According to PBEsol, Zn5Ga (P-6m2) (-4.5% uniaxial strain along [1-100]) has a volume of 14.6 Å³ per atom.